{"formula": "GaN", "case": "Ca_Ga-F_N pair, defect charge of +1", "xc": "r2SCAN", "remark": "such values missed their lab check, which had only other elements", "average change in gallium 2p binding energy from its perfect-crystal value for 3 atoms 2.6 Å from the defect center (initial-state approximation) [eV]": 1.28, "average change in gallium 2p binding energy from its perfect-crystal value for 2 atoms 3.5 Å from the defect center (initial-state approximation) [eV]": 0.18}